First-principles data

SnCdCs2I6 [Fm-3m] by GGA-PBEsol => elastic constant C44 6.26 GPa, Poisson's ratio (Hill average) 0.315, longitudinal speed of sound in a polycrystal 2.585 km/s, transverse speed of sound in a polycrystal 1.345 km/s, elastic Debye temperature 127.4 K
ordered In0.5Al0.5Se [Cm] by GGA-PBEsol => volume 25.8 Å³ per atom
Mn3FeAl6 [Amm2] by PET-OMat-S (machine-learned potential) => transverse speed of sound in a polycrystal 3.244 km/s, elastic Debye temperature 459.0 K
RuBaP [P4/nmm] by GGA-PBEsol (remark: without LO-TO splitting) => top optical phonon 370 cm⁻¹